DFT results

| Formula | Case | Method | Remark | Result |
|---|---|---|---|---|
| Mo(110)-(2×1) with 0.5 ML of O in threefold hollow sites | surface Mo atom (bonded to O and 10 Mo, and to S of the adsorbate; 1.1 Å below the adsorbate-free surface's top heavy atom) beside intact adsorbed thiophene, coverage 0.89 per nm² | PBEsol ΔSCF on r2SCAN+rVV10 geometries | its lab check passed, but had no case like this | Mo 3d5/2 XPS peak position on a Fermi-referenced binding-energy scale calibrated with one measured line 228.04 eV; Mo 3d5/2 binding energy shift relative to the substrate peak 0.14 eV |
| bare GaN(10-10) surface | Mo atom (in ClMoO2; bonded to 2 O and Cl, and to 2 N and Ga of the surface) of the adsorbed product of the step MoO2Cl2 → MoO2Cl* + Cl*, coverage 1.01 per nm² | HSE06 ΔSCF on r2SCAN+rVV10 geometries | its lab check passed, but had no case like this; its calibration, in a metal, may not carry over; the product may have lower forms; less sure, as electrons probably drifted into a level that the hole pulls down; functionals disagree widely; less sure for a transition metal in a compound | E_B(Mo 3d5/2) (adsorbate-free surface E_vac = 0, calibrated to one experimental line) 237.43 eV |